First-principles data

| Formula | Symmetry | Functional | Remark | Highest phonon wavenumber at q = 0 (without LO–TO splitting) [cm⁻¹] |
|---|---|---|---|---|
| AgCo4Ti5 | No. 123 | SevenNet-0 (machine-learned potential) | without LO-TO splitting | 235 |